Compound  Functional  Result
oxygen on Pt(111)  BEEF-vdW (VASP)  O adatom adsorption energy (1/4 ML) -1.00 eV; adsorption energy E_ads of the O added between 1/4 and 1/2 ML -0.476 eV; ΔΦ at 1/4 ML 0.22 eV; ν(O–surface) at 1/4 ML coverage 432 cm⁻¹
atomic oxygen on a +10% strained Os(0001) surface  r2SCAN (our DFT code)  O adatom adsorption energy (1/4 ML) -3.43 eV; ν(O–surface) at 1/4 ML coverage 373 cm⁻¹
O on Os–Ru–Os(0001) under +1% strain  r2SCAN (our DFT code, four layers)  O adatom adsorption energy (1/4 ML) -2.95 eV; adsorption energy E_ads of the O added between 1/4 and 1/2 ML -2.43 eV; ΔΦ at 1/4 ML -0.06 eV; ν(O–surface) at 1/4 ML coverage 496 cm⁻¹
O* on Ac(111)  PET-MAD (a learned potential)  O adatom adsorption energy (1/4 ML) -6.77 eV; adsorption energy E_ads of the O added between 1/4 and 1/2 ML -6.61 eV; E_ads(O) from 1/2 to 1 ML -5.92 eV; ν(O–surface) at 1/4 ML coverage 283 cm⁻¹
oxygen on Al_ML/Ag(111)  HSE06 (our DFT code)  O adatom adsorption energy (1/4 ML) -4.04 eV; adsorption energy E_ads of the O added between 1/4 and 1/2 ML -4.85 eV
oxygen on Co_ML/Ir(111)  r2SCAN (VASP, four layers)  O adatom adsorption energy (1/4 ML) -3.28 eV; adsorption energy E_ads of the O added between 1/4 and 1/2 ML -2.70 eV; E_ads(O) from 1/2 to 1 ML -2.01 eV
+1.5%-strained Mo(1 ML)/Pd(111) surface with adsorbed oxygen  the mean of r2SCAN and BEEF-vdW  O adatom adsorption energy (1/4 ML) -4.21 eV; adsorption energy E_ads of the O added between 1/4 and 1/2 ML -4.19 eV; E_ads(O) from 1/2 to 1 ML -3.82 eV; ΔΦ at 1/4 ML -0.15 eV; ν(O–surface) at 1/4 ML coverage 471 cm⁻¹; energy of surface–subsurface layer interchange in the presence of chemisorbed O 0.92 eV per atom
atomic oxygen on a +8% strained Ti(0001) surface  PET-MAD (a learned potential)  O adatom adsorption energy (1/4 ML) -7.43 eV; adsorption energy E_ads of the O added between 1/4 and 1/2 ML -7.16 eV; E_ads(O) from 1/2 to 1 ML -6.18 eV; ν(O–surface) at 1/4 ML coverage 491 cm⁻¹